With DFT (r2SCAN), we obtain for the (101) face of AgAl4 intermetallic (I4/mmm, no. 139) (film thickness 8.5 Å) an average nearest-neighbor distance of 2.704 Å, a height difference between the highest and lowest nuclei in the film of 7.568 Å and a shortest interatomic contact of 2.688 Å.